Simulation summary

Crystal	Space group	Case	Theory	Remark	Result
Ta6CN5	R32	-	r²SCAN	-	electronic density of states near the Fermi level (within about 0.4 eV) 0.314 states/eV per atom
W5Ag	Cmmm	biaxial ε∥ = -2%, (001) plane	PBEsol	-	volume per atom 15.6 Å3/atom
CaAuAs	Cmc21	-	BEEF-vdW	-	volume per atom 23.6 Å3/atom
ZnTl2Cl2	I4/mmm	-	r²SCAN	-	calculated density 4.950 g/cm3; mean nearest-neighbor separation 3.231 angstrom; lattice parameter a 5.238 angstrom; c-axis length 13.33 angstrom; average nearest-neighbor distance at the 16-coordinate Zn site 4.192 angstrom
ordered In0.25Al0.75N	Pm	biaxial ε∥ = +2%, (010) plane	r²SCAN	-	lattice parameter a 5.292 angstrom; unit-cell parameter b 3.158 angstrom; c-axis length 5.702 angstrom; calculated density 4.386 g/cm3; mean nearest-neighbor separation 1.929 angstrom; minimum first-shell coordination distance d_min of N 1.855 angstrom
Li2GeTe3	Imm2	-	HSE06	-	volume per atom 30.2 Å3/atom
Rb2MgCdF6	Fm-3m	biaxial ε∥ = +2.25%, (001) plane	r²SCAN	-	lowest q = 0 optical phonon frequency ν_opt (minus sign if imaginary) 76.71 cm⁻¹; average ε∞ 2.199; orientationally averaged refractive index in the long-wavelength limit 1.483; refractive index difference ne − no -0.002
Ca2MgSe3	Immm	-	PBEsol	-	ε(0) 17.7
AgNaSn2Cl6	R3	-	SevenNet-0 (machine-learned potential)	-	volume per atom 29.6 Å3/atom
NbW3	Immm	-	HISS	-	incompressibility 304 GPa
CdIn2SiAs3P	Cm	-	PET-OMAD-S (machine-learned potential)	-	polycrystalline shear wave velocity 2.373 km/s; Debye temperature from elastic wave velocities 269.1 K
SrLaAuS3	Cmcm	cell parameters taken from SrYAuS3	DD-r²SCANH+SOC	-	computed direct band gap 2.759 eV
AgSrCO3F	P-6m2	-	PBEsol	without LO-TO splitting	highest optical phonon frequency at Γ 1375 cm⁻¹
Y3GaSe2	C2/m	-	HSE06	-	volume per atom 24.5 Å3/atom
Sc2AsTe	P6_3/mmc	biaxial ε∥ = -2%, (0001) plane	LDA	-	electronic density of states near the Fermi level (within about 0.2 eV) 0.500 states/eV per atom; energy relative to the unstrained structure 7.765 meV/atom; mean in-plane stress (negative in compression) -2.905 GPa
Na2Pb2S3	C2/m	uniaxially strained by -0.75% along [001]	r²SCAN+rVV10+SOC	-	energy relative to the unstrained structure 0.116 meV/atom; uniaxial stress (tension positive) -0.178 GPa
Zn4InGaO7	P6_3/mmc	-	r²SCAN	-	ε(0) 10.2
Ba2Rh2Zn	Immm	-	PBEsol	-	volume per atom 23.4 Å3/atom
GaBP2	R3m	-	PET-OMAD-S+D3(BJ) (machine-learned potential)	-	volume per atom 15.2 Å3/atom
Sn3Ge3S4Te2	Cm	-	PBEsol	-	average distance from S to its 3 nearest neighbors 2.678 angstrom
Ga5N2PAs2	Cm	-	r²SCAN	-	lowest q = 0 optical phonon frequency ν_opt (minus sign if imaginary) 73.63 cm⁻¹
MgZn3Ge2O8	R-3m	-	WC	-	volume per atom 10.4 Å3/atom
HgTlAs3O6	R3	-	HSE06	-	computed Eg 2.85 eV
Ti2VZn	P4/mmm	-	rSCAN	-	electronic density of states near the Fermi level (within about 0.2 eV) 1.357 states/eV per atom; mean magnitude of the group velocity on the Fermi surface 2.485 10⁵ m/s
CsSrBiBr6	P312	-	PET-OMAD-S (machine-learned potential)	-	E_f -1.58 eV atom⁻¹
SrCa2LaRu	P4/mmm	-	PET-OMat-S (machine-learned potential)	-	C44 17.08 GPa; ν (Hill average) 0.254; speed of sound (longitudinal, polycrystalline) 3.672 km/s; polycrystalline shear wave velocity 2.109 km/s; Debye temperature from elastic wave velocities 210.5 K
Li2ScGaSe4	I-4	-	AM05	-	me* 0.73 mₑ
2H-WS2	P63/mmc	+4.5% shear strain between [0001] and [1-100]	rev-vdW-DF2	-	lowest q = 0 optical phonon frequency ν_opt (minus sign if imaginary) 20.36 cm⁻¹
ordered AlAs0.2Sb0.8	R3m	uniaxial ε_[1-100] = +3%, ε⊥ = 0	r²SCAN	-	energy relative to the unstrained structure 8.265 meV/atom; uniaxial stress (tension positive) 3.072 GPa
GeSi2	Imma	uniaxially strained by +1% along [010]	revTPSS	-	volume per atom 21.1 Å3/atom
CdHg3ZnS5	R3m	-	PET-OMat-S (machine-learned potential)	-	Voigt–Reuss–Hill shear modulus 17.98 GPa; VRH Young's modulus 48.43 GPa; C11 79.64 GPa; C12 38.64 GPa; C13 36.65 GPa; C33 91.91 GPa
ordered Sn0.375Si0.125Ge0.5	Amm2	biaxial ε∥ = +1%, (100) plane	r²SCAN	-	lowest q = 0 optical phonon frequency ν_opt (minus sign if imaginary) 46.97 cm⁻¹